DFT results

Pd2YbSi2 [I4/mmm, No. 139] by DFT (r2SCAN) → electrons per atom (filled shells, Si 3p) 2.9, band centre from the Fermi level (filled shells, Si 3p) -3.63 eV
KLiMoCl6 [Cc] by r²SCAN+U+rVV10 → electrons per atom (filled shells, K 3p) 6.0, band centre from the valence band top (filled shells, K 3p) -11.75 eV, electrons per atom (filled shells, Mo 4d) 4.4, electrons per atom (filled shells, Cl 3p) 5.5, band centre from the valence band top (filled shells, Cl 3p) -2.05 eV
C13H14Cl2N2O2RuS [P-1] by r²SCAN+rVV10 → electrons per atom (filled shells, C 2p) 2.9, band centre from the valence band top (filled shells, C 2p) -5.04 eV, electrons per atom (filled shells, O 2p) 4.4, band centre from the valence band top (filled shells, O 2p) -5.29 eV, electrons per atom (filled shells, S 3p) 2.7, band centre from the valence band top (filled shells, S 3p) -4.90 eV
UMnBa2O6 [Fm-3m, No. 225] by r²SCAN+U → electrons per atom (filled shells, Ba 5p) 5.9, band centre from the valence band top (filled shells, Ba 5p) -12.43 eV, electrons per atom (filled shells, Mn 3d) 5.1, band centre from the valence band top (filled shells, Mn 3d) -2.55 eV, electrons per atom (filled shells, U 6d) 1.7, band centre from the valence band top (filled shells, U 6d) -4.40 eV
C11H5N3O4 [P-1, No. 2] by r²SCAN+rVV10 → electrons per atom (filled shells, C 2p) 2.5, band centre from the valence band top (filled shells, C 2p) -5.70 eV, electrons per atom (filled shells, H 1s) 0.6, band centre from the valence band top (filled shells, H 1s) -6.24 eV, electrons per atom (filled shells, O 2p) 4.3, band centre from the valence band top (filled shells, O 2p) -4.64 eV
BiVTi [I4/mmm, No. 139] by r²SCAN+rVV10 → electrons per atom (filled shells, Ti 3d) 2.9, band centre from the Fermi level (filled shells, Ti 3d) -1.53 eV, electrons per atom (filled shells, V 3d) 3.9, band centre from the Fermi level (filled shells, V 3d) -1.57 eV, electrons per atom (filled shells, Bi 6s) 1.8, band centre from the Fermi level (filled shells, Bi 6s) -10.86 eV
Ba2SrCu2HgO6 [P4/mmm] by r²SCAN+U → electrons per atom (filled shells, Ba 5p) 5.9, band centre from the valence band top (filled shells, Ba 5p) -11.52 eV, electrons per atom (filled shells, Cu 3d) 9.3, band centre from the valence band top (filled shells, Cu 3d) -3.97 eV, electrons per atom (filled shells, Hg 5d) 9.6, band centre from the valence band top (filled shells, Hg 5d) -7.65 eV
Tl2GeOS2 [P-1, No. 2] by r²SCAN+rVV10 → electrons per atom (filled shells, Ge 4p) 1.2, band centre from the valence band top (filled shells, Ge 4p) -4.36 eV, electrons per atom (filled shells, O 2p) 4.9, band centre from the valence band top (filled shells, O 2p) -3.69 eV, electrons per atom (filled shells, S 3p) 4.6, band centre from the valence band top (filled shells, S 3p) -2.06 eV
C16H13N3S [P-1, No. 2] by r²SCAN+rVV10 → electrons per atom (filled shells, C 2p) 2.7, band centre from the valence band top (filled shells, C 2p) -5.03 eV, electrons per atom (filled shells, H 1s) 0.6, band centre from the valence band top (filled shells, H 1s) -5.73 eV, electrons per atom (filled shells, N 2p) 3.7, band centre from the valence band top (filled shells, N 2p) -4.27 eV
Na6TlSb4 [C2/c] by r²SCAN+rVV10 → electrons per atom (filled shells, Tl 6s) 1.5, band centre from the Fermi level (filled shells, Tl 6s) -6.72 eV, electrons per atom (filled shells, Tl 6p) 1.9, electrons per atom (filled shells, Sb 5s) 1.7, band centre from the Fermi level (filled shells, Sb 5s) -9.00 eV, electrons per atom (filled shells, Sb 5p) 4.0
AgPt4B [C2/c, No. 15] by DFT (r2SCAN) → electrons per atom (filled shells, Pt 5d) 9.0, band centre from the Fermi level (filled shells, Pt 5d) -3.15 eV, electrons per atom (filled shells, Ag 4d) 9.8, band centre from the Fermi level (filled shells, Ag 4d) -4.27 eV, electrons per atom (filled shells, B 2p) 2.5, band centre from the Fermi level (filled shells, B 2p) -5.76 eV
SnZrTe [I4/mmm, No. 139] by DFT (r2SCAN) → electrons per atom (filled shells, Zr 4d) 3.0, band centre from the Fermi level (filled shells, Zr 4d) -3.09 eV, electrons per atom (filled shells, Sn 5s) 1.3, band centre from the Fermi level (filled shells, Sn 5s) -8.26 eV, electrons per atom (filled shells, Sn 5p) 2.8, band centre from the Fermi level (filled shells, Sn 5p) -3.77 eV
MnLaS3 [Pnma, No. 62] by DFT (r2SCAN) → electrons per atom (filled shells, La 5d) 1.8, electrons per atom (filled shells, La 4f) 0.2, band centre from the Fermi level (filled shells, La 4f) -2.22 eV, electrons per atom (filled shells, Mn 3d) 5.2, band centre from the Fermi level (filled shells, Mn 3d) -3.50 eV, electrons per atom (filled shells, S 3p) 4.7
Fe3Ba8N8 [C2/m, No. 12] by DFT (r2SCAN) → electrons per atom (filled shells, Ba 5p) 6.0, band centre from the Fermi level (filled shells, Ba 5p) -13.71 eV, electrons per atom (filled shells, Fe 3d) 6.3, band centre from the Fermi level (filled shells, Fe 3d) -3.49 eV, electrons per atom (filled shells, N 2p) 4.4, band centre from the Fermi level (filled shells, N 2p) -3.18 eV
InLa6Sb2Te3 [C2/m, No. 12] by r²SCAN+rVV10 → electrons per atom (filled shells, Te 5s) 1.6, band centre from the Fermi level (filled shells, Te 5s) -11.92 eV, electrons per atom (filled shells, Te 5p) 4.4, band centre from the Fermi level (filled shells, Te 5p) -3.68 eV
wurtzite InP [P63mc, No. 186] by r²SCAN+rVV10 → electrons per atom (filled shells, In 5s) 1.0, band centre from the valence band top (filled shells, In 5s) -6.09 eV, electrons per atom (filled shells, In 5p) 1.7, electrons per atom (filled shells, P 3p) 3.9, band centre from the valence band top (filled shells, P 3p) -2.60 eV